Crystal; System; Method; Remark; Binding energy of the Br 3d5/2 photoemission line (zero at the Fermi level, calibrated using one measured line) [eV]
bare Cu(111) slab; "Br atom (bonded to 3 Cu of the surface; one of 2 alike) of reacted Br2 (split into 2 × Br (on Cu)), coverage 1.14 per nm²"; r2SCAN ΔSCF on r2SCAN+rVV10 geometries; other products may be lower; 68.71